V_O+H near the SiO2/Si0.5Ge0.5(001) interface, with the Si0.5Ge0.5 strained to Si, distance from interface 1 into the Si0.5Ge0.5: 0.3 Å by HSE06 hybrid DFT (remark: one site in one model; not checked against measurements) → hydrogen binding energy relative to the interstitial 8.4 Å inside Si0.5Ge0.5, with the Fermi level at the valence band maximum of Si0.5Ge0.5 (positive if bound) 1.11 eV, dissociation energy to interstitial H 8.4 Å inside the Si0.5Ge0.5, Fermi level at the middle of the Si0.5Ge0.5 band gap 0.87 eV, energy gained by moving H from an interstitial site 8.4 Å into Si0.5Ge0.5 to the bound site, E_F at the conduction-band edge of Si0.5Ge0.5 0.85 eV